First-principles data

formula, space group, method, modulus of elasticity in shear [GPa], Young modulus [GPa]
V6RuTl, Pm-3, r²SCAN, 80, 211